Calculated properties

With optB88-vdW//rev-vdW-DF2, we obtain for Ir(211): cyclo[CH2CH2CH2CH2CHCH]* → cyclo[CH2CH2CH2CHCHCH]* + H* (remark: the same calculation in rev-vdW-DF2 missed its lab check) an activation barrier from the adsorbed reactant of 0.23 eV and an energy of the transition state relative to the gas-phase reactant of -1.81 eV.